Computed values

GGA-PBEsol gives BaLi2GeS4 (space group P-421m) a density of states within about 0.4 eV of the Fermi energy of 0.315 states/eV per atom and an energy relative to the I-42m ordering of 362.8 meV per atom.
HISS predicts that tetragonal Sr<sub>2</sub>PtIn<sub>3</sub>Ga<sub>4</sub> (space group P-4m2, no. 115) (remark: doubtful) has a density of states within about 0.2 eV of the Fermi energy of 0.278 states/eV per atom.